First-principles data

Calculations on an ordered monolayer of the phosphonic acid C11H23O3P (R-PO(OH)2 → RPO3H* + ½ H2, R = undec-10-enyl) on clean Cu(100) single-crystal surface (5.26 molecules/nm², 2 per cell) with rev-vdW-DF2 (remark: this kind of calculation missed its lab check; a proton has passed between the heads, so the equation gives their average form) yield a monolayer thickness (top atom of the uncoated surface to top atom of the molecules, excluding H) of 15.9 Å.

With rev-vdW-DF2, we obtain for an ordered monolayer of the thiol C7H8S (R-SH → RS* + ½ H2, R = benzyl) on bare Al(111) (3.63 molecules per nm², 1 per cell) (remark: this kind of calculation missed its lab check) a monolayer thickness (top atom of the uncoated surface to top atom of the molecules, excluding H) of 6.4 Å.

Calculations on an ordered monolayer of the alcohol C10H5F17O (R-OH → RO* + H*, R = 1H,1H,2H,2H-perfluorodecyl, H* on a surface anion) on bare rutile TiO2(110) (2.09 molecules per nm², 2 per cell) with rev-vdW-DF2 (remark: this kind of calculation missed its lab check; sensitive to the slab's thickness) yield a monolayer thickness (top atom of the uncoated surface to top atom of the molecules, excluding H) of 8.8 Å.

Calculations on an ordered monolayer of the phosphonic acid C12H24F3O3P (R-PO(OH)2 → RPO3H* + H*, R = 12,12,12-trifluorododecyl, H* on a surface anion) on bare monoclinic ZrO2(-111) (2.25 molecules per nm², 1 per cell) with rev-vdW-DF2 (remark: this kind of calculation missed its lab check; protons moved, so the layer isn't quite the equation's product) yield a monolayer thickness (top atom of the uncoated surface to top atom of the molecules, excluding H) of 10.4 Å.

Calculations on an ordered monolayer of the thiol C2H6S (R-SH → RS* + H*, R = ethyl, H* on a surface anion) on clean wurtzite ZnO(10-10) slab (4.47 molecules/nm², 3 per cell) with rev-vdW-DF2 (remark: this kind of calculation missed its lab check) yield a monolayer thickness (top atom of the uncoated surface to top atom of the molecules, excluding H) of 3.8 Å.

With rev-vdW-DF2, we obtain for an ordered monolayer of the aminosilane C14H16F17NSi (O-H* + R-SiMe2(NMe2) → O-SiMe2R* + HNMe2, R = 1H,1H,2H,2H-perfluorodecyl) on Si(111), with one OH on each top Si atom (2.61 molecules/nm², 1 per cell) (remark: this kind of calculation missed its lab check) a monolayer thickness (top atom of the uncoated surface to top atom of the molecules, excluding H) of 13.1 Å.

With rev-vdW-DF2, we obtain for an ordered monolayer of the amine C8H19N (R-NH2 → RNH2*, R = octyl) on bare TiC(100) (4.29 molecules per nm², 2 per cell) (remark: this kind of calculation missed its lab check) a monolayer thickness (top atom of the uncoated surface to top atom of the molecules, excluding H) of 9.7 Å.

Calculations on an ordered monolayer of the thiol C12H26S (R-SH → RS* + ½ H2, R = dodecyl) on clean tetragonal W2N(001) with the β-Mo2N structure (5.46 molecules/nm², 1 per cell) with rev-vdW-DF2 (remark: this kind of calculation missed its lab check) yield a monolayer thickness (top atom of the uncoated surface to top atom of the molecules, excluding H) of 15.9 Å.

With rev-vdW-DF2, we obtain for an ordered monolayer of the thiol C12H10S (R-SH → RS* + H*, R = biphenyl-4-yl, H* on a surface anion) on unmodified AlN (10-10) surface (2.59 molecules/nm², 2 per cell) (remark: this kind of calculation missed its lab check) a monolayer thickness (top atom of the uncoated surface to top atom of the molecules, excluding H) of 6.8 Å.

With rev-vdW-DF2, we obtain for an ordered monolayer of the thiol C11H22S (R-SH → RS* + H*, R = undec-10-enyl, H* on a surface anion) on unmodified GaN (10-10) surface (2.43 molecules/nm², 2 per cell) (remark: this kind of calculation missed its lab check) a monolayer thickness (top atom of the uncoated surface to top atom of the molecules, excluding H) of 8.1 Å.

Calculations on an ordered monolayer of the carboxylic acid C5H10O2 (R-COOH → RCOO* + ½ H2, R = butyl) on unmodified RuAl (110) surface (3.19 molecules/nm², 2 per cell) with rev-vdW-DF2 (remark: this kind of calculation missed its lab check; r2SCAN+rVV10's magnetism here may be an artefact) yield a monolayer thickness (top atom of the uncoated surface to top atom of the molecules, excluding H) of 5.0 Å.

With rev-vdW-DF2, we obtain for an ordered monolayer of the phosphonic acid C18H39O3P (R-PO(OH)2 → RPO3H* + H*, R = octadecyl, H* on a surface anion) on clean hexagonal La2O3(0001) slab (4.99 molecules/nm², 2 per cell) (remark: this kind of calculation missed its lab check; protons moved, so the layer isn't quite the equation's product; includes a rearrangement of the surface) a monolayer thickness (top atom of the uncoated surface to top atom of the molecules, excluding H) of 21.0 Å.

Calculations on an ordered monolayer of the thiol C6H6S (R-SH → RS* + ½ H2, R = phenyl) on bare θ-TaN(0001), ending in Ta (3.36 molecules per nm², 1 per cell) with rev-vdW-DF2 (remark: this kind of calculation missed its lab check; a ring has leant over, and binds through its carbons) yield a monolayer thickness (top atom of the uncoated surface to top atom of the molecules, excluding H) of 4.1 Å.

With rev-vdW-DF2, we obtain for an ordered monolayer of the alkyne C12H5F17 (R-C≡CH → RCC* + ½ H2, R = 1H,1H,2H,2H-perfluorodecyl) on clean Au(111) single-crystal surface (3.43 molecules/nm², 1 per cell) (remark: this kind of calculation missed its lab check; without the herringbone reconstruction) a monolayer thickness (top atom of the uncoated surface to top atom of the molecules, excluding H) of 13.7 Å.

With rev-vdW-DF2, we obtain for an ordered monolayer of the phosphonic acid C18H39O3P (R-PO(OH)2 → RPO3H* + ½ H2, R = octadecyl) on clean Ru(0001) single-crystal surface (3.17 molecules/nm², 1 per cell) (remark: this kind of calculation missed its lab check) a monolayer thickness (top atom of the uncoated surface to top atom of the molecules, excluding H) of 15.7 Å.

Calculations on an ordered monolayer of the amine C4H11N (R-NH2 → RNH2*, R = butyl) on bare WC(0001), ending in W (4.55 molecules per nm², 1 per cell) with rev-vdW-DF2 (remark: this kind of calculation missed its lab check) yield a monolayer thickness (top atom of the uncoated surface to top atom of the molecules, excluding H) of 6.9 Å.

With rev-vdW-DF2, we obtain for an ordered monolayer of the carboxylic acid C7H6O2 (R-COOH → RCOO* + H*, R = phenyl, H* on a surface anion) on bare tetragonal SrTiO3(001), SrO-ended (3.3 molecules/nm², 1 per cell) (remark: this kind of calculation missed its lab check) a monolayer thickness (top atom of the uncoated surface to top atom of the molecules, excluding H) of 5.1 Å.

Calculations on an ordered monolayer of the thiol C11H22S (R-SH → RS* + ½ H2, R = undec-10-enyl) on bare Ag(111) (3.97 molecules per nm², 2 per cell) with rev-vdW-DF2 (remark: this kind of calculation missed its lab check; without the metal adatoms that real thiolates bind) yield a monolayer thickness (top atom of the uncoated surface to top atom of the molecules, excluding H) of 12.0 Å.

With rev-vdW-DF2, we obtain for an ordered monolayer of the aminosilane C14H16F17NSi (O-H* + R-SiMe2(NMe2) → O-SiMe2R* + HNMe2, R = 1H,1H,2H,2H-perfluorodecyl) on monoclinic HfO2(-111), hydroxylated with 2.3 singly coordinated (terminal) OH and 2.3 bridging OH per nm² (2.29 molecules/nm², 1 per cell) (remark: this kind of calculation missed its lab check) a monolayer thickness (top atom of the uncoated surface to top atom of the molecules, excluding H) of 10.7 Å.

Calculations on an ordered monolayer of the carboxylic acid C7H6O2 (R-COOH → RCOO* + H*, R = phenyl, H* on a surface anion) on bare rutile SnO2(110) (3.11 molecules per nm², 2 per cell) with rev-vdW-DF2 (remark: this kind of calculation missed its lab check; sensitive to the slab's thickness) yield a monolayer thickness (top atom of the uncoated surface to top atom of the molecules, excluding H) of 5.3 Å.

Calculations on an ordered monolayer of the thiol C8H18S (R-SH → RS* + ½ H2, R = octyl) on bare Pd(111) (4.36 molecules per nm², 2 per cell) with rev-vdW-DF2 (remark: this kind of calculation missed its lab check; r2SCAN+rVV10's magnetism here may be an artefact) yield a monolayer thickness (top atom of the uncoated surface to top atom of the molecules, excluding H) of 9.8 Å.